First-principles data

Compound, Space group, Case, Functional, Remark, Result
Ge1 O14 Ti3 Y4, R3̄m, Sb substitutional on Ge, r2SCAN with HSE06 band edges, -, unpaired electrons (charge +1) 0.00; unpaired electrons (charge 0) 1; unpaired electrons (charge -1) 0.00
Fe1 Pt1 Sb2 Ti2, I4̄2d, "Fe vacancy, in the growth regime where the defect forms most readily", r2SCAN with HSE06 band edges, -, formation energy with Fermi level at valence band top (charge +2) -0.34 eV
Br3 Cs1 Eu1(100) surface, Pnma, "terminated by 2 Br, with Cs beneath", r2SCAN+rVV10, -, moment within spheres of topmost atoms (Eu) 6.88 μB
Cr2 Ga1 K1 O8(100) surface, C2/m, "O-terminated, with O and Cr beneath, from the bulk band edges", DFT-r2SCAN, -, ionization energy 8.78 eV
As4 Ge1 Sn1 Zn2, I4̄, "neutral Zn vacancy, lattice site 2a (0 0 0), μ_Zn at the Zn-rich limit", DFT-r2SCAN, -, unrelaxed formation energy 2.75 eV; change of net moment 0.0 μB
hexagonal GeO₂, -, N–Y defect pair (N_O–Y_Ge), DFT-r2SCAN, N_O–Y_Ge can rearrange into a lower defect; the host may rearrange around N_O–Y_Ge(+1), transition level above valence band (+1/0) 2.01 eV
SrSc2S4, Pnma, interstitial H, r2SCAN with HSE06 band edges, -, transition level above valence band (+1/-1) 1.88 eV; transition level below conduction band (+1/-1) 0.45 eV
RhBi2, C2/m, -, r2SCAN+rVV10, -, states at Fermi level with spin-orbit coupling 0.57 per eV per atom
Ni5 Pt3(110) surface, Cmmm, "terminated by half a layer of Ni, with NiPt beneath", DFT-r2SCAN, -, tensile surface stress averaged over directions 1.7 N/m
Be2 P4 Si1 Sn1(110) surface, I4̄, "BeSnP₂-terminated, with P beneath, from the bulk band edges", DFT-r2SCAN, -, ionization energy 5.39 eV
ordered Hf₀.₇₅Zr₀.₂₅Se₂, R3̄m, -, r2SCAN+rVV10, -, exfoliation energy 16.6 meV/Å²; exfoliation energy 68 meV/atom; exfoliation energy from a better stacking 18.8 meV/Å²; layer ionisation energy 5.92 eV
O5 S1 Sn2, P4̄2₁c, "Sb substitutional on Sn, site multiplicity 8, Wyckoff letter e, coordinates 0.01 0.16 0.13", DFT-HSE06, -, transition level above valence band (+1/-1) 3.13 eV; transition level below conduction band (+1/-1) 1.46 eV
PbFCl-type SrClF, -, interstitial F, r2SCAN with HSE06 band edges, further charges may be stable, zero phonon line (electron capture at charge 0) 5.38 eV; relaxation energy (electron capture at charge 0) 1.41 eV; mean phonon energy (electron capture at charge 0) 29 meV; lower bound on the Huang Rhys factor (electron capture at charge 0) 49.1; classical barrier to nonradiative capture (electron capture at charge 0) 2.78 eV; emission peak if radiative (electron capture at charge 0) 3.96 eV
Ba2 O6 Ti1 Zr1(210) surface, Fm3̄m, "terminated by half a layer of Ba₂O₂, with ZrTiO₄ beneath", DFT-r2SCAN, -, outer atoms move out from slab middle (O) -0.17 Å; outer atoms move out from slab middle (Ba) 0.04 Å
Bi1 Cu1 O2, P2₁/m, Mg substitutional on Cu, DFT-HSE06, -, transition level above valence band (+1/0) 1.82 eV; transition level below conduction band (+1/0) 0.01 eV
KNaSmTaO5, P4/nmm, Mg on Sm's site, r2SCAN with HSE06 band edges, further charges may be stable; 4f levels left out, transition level above valence band (+1/-1) 1.03 eV; transition level below conduction band (+1/-1) 4.05 eV
Ca1 Nb2 O6(100) surface, Pbcn, "O-terminated, with Nb beneath", DFT-r2SCAN, -, surface energy 1.51 J/m2
Pr2Ni2Sn, Immm, "(011) surface, ending in half a plane of Sn over PrNi", DFT-r2SCAN, -, work function 3.96 eV
(WₓTa₁₋ₓ)₂B (x = 0.25), I4/mcm, random solid solution, DFT-r2SCAN, "The cell didn't keep the structure that is given, since the atoms of one kind of site moved 0.22 Å together, so its values are those of a distorted form", mixing energy -23.8 meV/atom; interaction parameter -0.191 eV per shared site; density 15.68 g/cm³; volume above Vegard's law -0.2 %
Si, -, Al–In defect pair (Al_Si–In_Si), DFT-r2SCAN, -, "lowest energy found relative to the nearest pair (charge -2, 3.85 Å apart) -0.39 eV; lowest energy found relative to the nearest pair (charge -2, 4.52 Å apart) -0.49 eV; lowest energy found relative to the nearest pair (charge -2, 5.45 Å apart) -0.50 eV"
Cd2 Tm1(101̄1) surface, P6/mmm, "Cd-terminated, with Tm beneath", DFT-r2SCAN, -, tensile surface stress averaged over directions 0.7 N/m
Nb3 Pb1 S6, P6₃/mcm, "neutral Pb vacancy, Pb-rich", DFT-r2SCAN, -, formation energy 1.44 eV
zincospiroffite (Zn₂Te₃O₈), -, "(001) facet, O-terminated, with Te beneath", DFT-r2SCAN, -, surface energy 0.38 J/m2
AlTi3N4, Pm-3m, "(210) surface, ending in half a plane of Ti2N2 over AlTiN2", DFT-r2SCAN, -, work function 2.64 eV